When a Zn atom (bonded to 5 O at 1.98 to 2.43 Å) in amorphous InGaZnO4 (cooled at 270 K/ps) (defect-free, quenched sample 8) is calculated with LAK on r2SCAN geometries (remark: such values missed their lab check; a learned potential made the glass), the quadrupole coupling C_Q of ⁶⁷Zn is 21.6 MHz.